* monoclinic Y₄AlTeSe₂ (space group P2/m, monoclinic): r2SCAN+rVV10 ρλ along the worst axis 32.3 ×10⁻¹⁶ Ω m²
* CrNpOSe2 (space group C2/m): DFT-r2SCAN ρλ along the worst axis 395 ×10⁻¹⁶ Ω m², spin polarization P of the electric current 100 %
* tetragonal Fe₄Ni₂GeSi (space group P4̄m2, tetragonal): DFT-r2SCAN ρλ along the worst axis 10.6 ×10⁻¹⁶ Ω m², spin polarization P of the electric current 83 %
* orthorhombic Sm₃NiSi₂ (space group Pnma, orthorhombic): DFT-r2SCAN ρλ along the worst axis 102 ×10⁻¹⁶ Ω m², spin polarization P of the electric current 8 %
* orthorhombic Pd₃Ag₃Au₂ (space group Pmmm, orthorhombic): DFT-r2SCAN ρλ along the worst axis 13.0 ×10⁻¹⁶ Ω m²
* monoclinic CoRh₆Pd (space group C2/m, monoclinic): DFT-r2SCAN ρλ along the worst axis 11.2 ×10⁻¹⁶ Ω m²
* tetragonal Ta₃Ru₂ (space group P4/mmm, tetragonal): DFT-r2SCAN ρλ along the worst axis 27.4 ×10⁻¹⁶ Ω m², spin polarization P of the electric current 16 %
* rhombohedral AuZn₂Sn₄ (space group R3̄m, rhombohedral): DFT-r2SCAN ρλ along the worst axis 21.0 ×10⁻¹⁶ Ω m²
* tetragonal Hf₃Sb (space group I4̄, tetragonal): DFT-r2SCAN ρλ along the worst axis 63.6 ×10⁻¹⁶ Ω m²
* Pr3Ni (space group Pnma): DFT-r2SCAN ρλ along the worst axis 36.5 ×10⁻¹⁶ Ω m², spin polarization P of the electric current -1 %
* monoclinic Y₂Sc₃Si₄ (space group P2₁/c, monoclinic): DFT-r2SCAN ρλ along the worst axis 41.4 ×10⁻¹⁶ Ω m²
* tetragonal Zr₄Zn₃ (space group I4/mmm, tetragonal): DFT-r2SCAN ρλ along the worst axis 37.4 ×10⁻¹⁶ Ω m², spin polarization P of the electric current 2 %